DFT results

CCHCC/HfSi(210) (Si termination, lattice parameters b < c < a)
functional: r²SCAN+rVV10//rev-vdW-DF2
remark: the same calculation in rev-vdW-DF2 missed its lab check
formation energy referenced to gas-phase CH4 and H2: 6.60 eV

Hf2Si2O5N2 with an amorphous structure, one H2O molecule, site of lowest insertion energy in one supercell, nearest atom of the unperturbed glass 2.15 Å from its center, tightest contact H–O 1.29 Å, thermal motion neglected
functional: r²SCAN+rVV10
remark: a learned potential made the glass; for the intact gas, which may also react with the glass
7th highest guest harmonic frequency in the frozen-host approximation: 580 cm-1
8th highest guest harmonic frequency in the frozen-host approximation: 400 cm-1
9th highest guest harmonic frequency in the frozen-host approximation: 220 cm-1

bulk SrF2 [Fm-3m], etch reaction SrF2(s) + 2 Hdmae(g) → Sr(dmae)2(g) + 2 HF(g) (dmae = 2-dimethylaminoethoxide)
functional: r²SCAN+rVV10
overall ΔE per removed atom: 5.24 eV

F-terminated Si(100)-(2×1) (one F per dimer atom), surface Si atom (bonded to F and 3 Si, and to N of the adsorbate; 1.2 Å below the adsorbate-free surface's top heavy atom) beside intact adsorbed Ti(NMe2)4, at a coverage of 0.85/nm²
functional: r²SCAN on r²SCAN+rVV10 geometries
remark: partly dissociated, with a bond stretched by over 18%; at best metastable, as a reacted form is lower
Bader atomic charge q(Si) in the electronic ground state: 1.28 e
net Bader charge of the core-ionized silicon atom, core-hole charge included: 0.17 e

non-crystalline Al2O3 on the (-201) plane of beta-phase Ga2O3, O atom (bonded to 2 Al at 1.76 Å and 1 Ga at 2.27 Å; 2.1 Å from the defect's centre; 0.9 Å into the amorphous Al2O3 from the interface) at an O vacancy (charge +2; 1.0 Å into the amorphous Al2O3 from the interface) in a stack
functional: r²SCAN ΔSCF on HSE06 geometries
remark: atoms' shifts narrowly missed their lab check; one small model of the interface; the glass has partly ordered
O 1s core-level shift (CLS) referenced to the same atom in the defect-free cell: 0.80 eV

adsorbate-free Ru(0001) surface, ordered monolayer of the carboxylic acid C12H25NO2 (R-COOH → RCOO* + ½ H2, R = 11-aminoundecyl)
functional: optB88-vdW on rev-vdW-DF2 geometries
remark: this kind of calculation missed its lab check
grafting density σ with minimum energy per molecule (σ = 3.97, 4.54 or 5.29): 4.54 molecules/nm²

glassy Ga2O3, O atom (bonded to 3 Ga at 1.82 to 2.00 Å) (the highest in coupling of 3 such), pristine structure from quench run 8
functional: HSE06 on r²SCAN geometries
remark: such values missed their lab check; a learned potential made the glass
electric quadrupole coupling constant C_Q of the O-17 nucleus: 5.56 MHz

BN [F-43m], Mg on B's site next to interstitial H, charge -1, spin 1/2, about C3v symmetry, nucleus: N with 4 B at 1.56 to 1.57 Å, 3.09 Å from the atom with the most spin
functional: DD-PBE0 on HSE06 geometries
remark: this charge is never the stable one
isotropic hyperfine parameter A_iso of ¹⁴N: 5.56 MHz
¹⁴N anisotropic hyperfine constant b (A∥ = a + 2b): 0.18 MHz
¹⁴N nuclear quadrupole coupling constant: -0.01 MHz
net unpaired spin inside the atomic Voronoi polyhedron: 0.002 electrons

θ-Al2O3 [C2/m], O-site vacancy, 3-fold Al-coordinated O site, mean distance 1.79 Å, total magnetic moment 1 μB for q = +1 and 0 μB for q = 0, metastable configuration for q = +1
functional: DD-r²SCAN + one-dimensional multiphonon theory with HSE06 coupling
remark: one charge is never the lowest (negative U); such values missed their lab check badly, and real capture can be far faster
direct MPE hole capture cross section at 300 K (initial charge 0): 9.3e-23 cm²

wurtzite GaN, substitutional K impurity at the Ga site, charge +1, spin 3/2, about Cs symmetry, nucleus: K with 5 N at 2.36 to 3.20 Å, part of the defect, 2.36 Å from the atom with the most spin
functional: DD-PBE0 on HSE06 geometries
remark: a state with opposed spins is lower; the ground state is unsure
e²qQ/h of ³⁹K: -3.24 MHz
net unpaired spin inside the atomic Voronoi polyhedron: 0.114 electrons

GeO2 film on the Ge(001) substrate, Ge dangling bond (backed by three Ge) (charge 0; spin moment 1 μB; 0.8 Å into the Ge from the interface; nearest its centre are Ge at 0.0 Å, Ge at 2.4 Å and Ge at 2.5 Å) in a stack
functional: PBEsol on HSE06 geometries
remark: atoms' shifts narrowly missed their lab check; one small model of the interface
defect-induced initial-state Ge 2p core-level shift for one atom 3.8 Å from the defect center: -0.01 eV
change in Ge 2p binding energy on introducing the defect (initial-state model, 3-atom average at 4.0 Å from the defect centre): 0.00 eV
change in Ge 2p binding energy on introducing the defect (initial-state model, 2-atom average at 4.1 Å from the defect centre): -0.01 eV
change in Ge 2p binding energy on introducing the defect (initial-state model, 2-atom average at 4.2 Å from the defect centre): -0.01 eV
defect-induced initial-state Ge 2p core-level shift for one atom 4.5 Å from the defect center: -0.01 eV

MoP [P-6m2], unsupported (11-20) film with a thickness of 0.65 nm, made, thickness: 4 atomic layers, adsorbate: O (ordered, top side only), coverage: 5.6 atoms/nm²
functional: RPBE on rescaled r²SCAN geometries
remark: a lower magnetic state may have been missed; functionals differ widely on its moments
Fermi-level DOS normalized per conductor atom: 0.481 states/(eV atom)